DFT results

1. cubic titanium trialuminide, hafnium atom occupying a titanium lattice site (HfTi), 1 in 8: DFT (r2SCAN) substitution energy 0.08 eV
2. GePRu2Y in I4mm, nickel atom occupying a ruthenium lattice site (NiRu), 1 in 10: DFT (r2SCAN) density of states within about 0.4 eV of the Fermi level 0.384 states/eV per atom
3. Cu7Ge in Fm-3m, neutral antisite germanium on the copper sublattice (GeCu) (next to 12 Cu), 32-atom cell, Ge-rich: DFT (LDA) (remark: doubtful: it includes the strain energy of another functional's geometry) formation energy -0.12 eV
4. CsCl-type MnPd: DFT (LDA) density of states within about 0.4 eV of the Fermi level 0.721 states/eV per atom, largest spin moment on one atom 3.716 μB [experiment: MnPd (CuAuI type, P4/mmm): ordered moment 4.4 μB (for Mn, 298 K, neutron diffraction)]
5. Ba2InPt2(010) surface in C2/c, 9.3 Å film: DFT (r2SCAN) calculated band gap 0.00 eV
6. neptunyl(VI) fluoride in R-3m, 2D sheet, 2 layers: rVV10+SOC magnetic moment 0.16 μB/atom
7. B4Co4MgSc in P4/mmm, silver atom occupying a magnesium lattice site (AgMg), 1 in 4: MS-B86bl (remark: doubtful: it includes the strain energy of another functional's geometry) substitution energy 1.21 eV
8. La3RhAl3Ge2 in P31m, neutral Al-on-Ge antisite, 27-atom cell: DFT (r2SCAN) density of states within about 0.4 eV of the Fermi level 0.412 states/eV per atom
9. BaCu2Si(010) surface in Pmmn, 13.1 Å film: DFT-PBEsol density of states within about 0.2 eV of the Fermi level 0.392 states/eV per atom
10. As6In7N in R3m, neutral indium-site vacancy (VIn) (site 2 of 7), 42-atom cell: hybrid DFT (HSE06) (remark: doubtful: the cell isn't fully relaxed) calculated widest gap near the Fermi level 0.225 eV, calculated gap between filled and empty levels 0.225 eV, net spin moment of the cell 3 μB, largest spin moment on one atom 0.770 μB
11. CaV2O4 in Cmcm, Cd substituting for V, 1 in 12: DFT-PBEsol (remark: doubtful: the cells may be in different spin or electronic states, so their differences needn't come from the stated change) spin polarisation near the Fermi level 78.05 %, net spin moment of the cell 18.65 μB, largest spin moment on one atom 1.554 μB
12. dinickel silicide(111) surface in Fm-3m, 12.1 Å film: hybrid DFT (HSE06) (remark: doubtful: it includes the strain energy of another functional's geometry) surface energy 1.20 J/m2
13. Cu2MgPdSc4(11-20) surface in R-3m, 9.3 Å film: hybrid DFT (HSE06) work function 3.66 eV
14. Co2Si4TiW in P2/m: DFT-PBEsol density of states within about 0.4 eV of the Fermi level 0.596 states/eV per atom, largest spin moment on one atom 0.139 μB
15. C2N3Zr5 in I4/mmm, neutral nitrogen-site vacancy (VN) (site 2 of 2), 50-atom cell, from the pure elements: r2SCAN+rVV10 (remark: doubtful) formation energy 3.71 eV
16. Ni2PtRh in P4mm: PBEsol+SOC magnetic moment 0.35 μB/atom
17. Ba2GaMg4Sn3 in P-4m2, neutral native barium interstitial (Ba_i), 30-atom cell: r2SCAN+SOC density of states within about 0.4 eV of the Fermi level 0.232 states/eV per atom
18. Co6PdPt3Ni6 in Fmm2: EAM (force field) shear modulus (Hill average) 60.84 GPa, Young's modulus (Hill average) 165.2 GPa, highest zone-centre vibration of the computed cell 289.6 cm⁻¹, energy of mixing from Co3Pt2Ni3 and Co3Pd2Ni3 in the Pmmm structure 3.134 meV/atom, Poisson's ratio (Hill average) 0.358, longitudinal speed of sound in a polycrystal 4.721 km/s
19. STe2Zn3 in P63mc, neutral hydrogen interstitial (H_i), 36-atom cell: r2SCAN+D4 net spin moment of the cell 1 μB, largest spin moment on one atom 0.121 μB
20. Mo2S3 in P21/m: DFT (r2SCAN) density of states within about 0.4 eV of the Fermi level 0.379 states/eV per atom
21. F6HfMn(10-10) surface in R-3, 6.7 Å film: PBEsol+U (remark: doubtful: it includes the strain energy of another functional's geometry) surface energy 0.39 J/m2
22. AsPS8Sc2 in P1: vdW-DF2 volume 24.5 Å³/atom
23. AgAlTe2 in I-42d, Ta substituting for Al, 1 in 8: r2SCAN+D3(BJ)-ATM substitution energy 2.45 eV
24. HfSiW in Pnma, gallium atom occupying a tungsten lattice site (GaW), 1 in 8: MS-PBEl density of states within about 0.4 eV of the Fermi level 0.402 states/eV per atom